First-principles data

| Crystal | Case | Theory | Remark | Dissociation energy (T = 0 K) [eV] |
|---|---|---|---|---|
| the gas-phase dissociation nPrCOOH⁺ (rearranged) → nPr + HOCO⁺ | parent molecule: butyric acid | ωB97M-V//ωB97X-D3(BJ) | not checked against measurements | 2.68 |
| gas-phase dissociation MgCp(SMe)⁻ → Mg(SMe) + Cp⁻ | - | ωB97M-V//ωB97X-D3(BJ) | not checked against measurements | 1.99 |